At the r2SCAN+D3(BJ) level, C$_{4}$S$_{6}$ (P2$_{1}$/c) (at 1.5 GPa) shows a lattice constant a of 7.198 Å, a lattice constant b of 10.30 Å, a lattice constant c of 9.629 Å, a density of 2.334 g/cm³, a mean distance to the nearest neighbour of 1.601 Å and a shortest distance from C to its first shell of neighbours of 1.376 Å.

At the r²SCAN level, ordered ZnTe$_{0.25}$S$_{0.25}$Se$_{0.5}$ (Cm) (+2.4% uniaxial strain along [010]) shows a lattice constant a of 13.19 Å, a lattice constant b of 8.259 Å, a lattice constant c of 9.549 Å, a density of 5.111 g/cm³, a mean distance to the nearest neighbour of 2.422 Å and a shortest distance from Se to its first shell of neighbours of 2.425 Å.

At the r²SCAN level, LaPdInGa2 (Imm2) (+1.5% biaxial strain in the (100) plane) shows a lattice constant a of 4.322 Å, a lattice constant b of 4.553 Å, a lattice constant c of 11.19 Å, a density of 7.533 g/cm³, a mean distance to the nearest neighbour of 2.683 Å and a shortest distance from In to its first shell of neighbours of 2.661 Å.

At the r²SCAN level, ordered HfGa$_{0.5}$Al$_{1.5}$ (R$\bar{3}$m) shows a lattice constant a of 5.251 Å, a lattice constant c of 12.73 Å, a density of 8.321 g/cm³ and a mean distance to the nearest neighbour of 2.758 Å.

At the GGA-PBEsol level, NpAlGa (P6/mmm) shows a lattice constant a of 4.739 Å, a lattice constant c of 11.10 Å, a density of 10.27 g/cm³, a mean distance to the nearest neighbour of 2.729 Å, a shortest distance from Np to its first shell of neighbours of 2.659 Å and a longest distance from Np to its first shell of neighbours of 3.111 Å.

According to r²SCAN, Pb2Hg2SeTe3 (R-3m) has a lattice constant a of 4.405 Å, a lattice constant c of 43.09 Å, a density of 8.788 g/cm³ and a mean distance to the nearest neighbour of 3.083 Å.

According to r²SCAN, Nb2BiO6 (C2/m) has a lattice constant a of 10.02 Å, a lattice constant b of 3.899 Å, a lattice constant c of 7.284 Å, a density of 6.352 g/cm³, a mean distance to the nearest neighbour of 1.963 Å and a β of the conventional cell of 115.6 °.

According to GGA-PBEsol, IrLa$_{4}$S$_{2}$Se (P2/m) has a lattice constant a of 7.227 Å, a lattice constant b of 4.128 Å, a lattice constant c of 7.313 Å, a density of 7.183 g/cm³, a mean distance to the nearest neighbour of 2.918 Å and a β of the conventional cell of 109.2 °.